Computed values

With MACE-MPA-0 (machine-learned potential), we obtain for Ni$_2$AuIn$_2$ in P3m1, #156 an elastic constant C44 of 37.19 GPa.